Calculated properties

| crystal | space group | system | functional | result |
|---|---|---|---|---|
| CuHgSe2 | No. 122 | - | r²SCAN+rVV10 | minimum surface energy among terminations of the (001) plane 0.417 J/m² |
| Ta6NbW3 | P4/mmm | (001) surface | DFT-r2SCAN | surface energy per unit area 2.72 J/m² |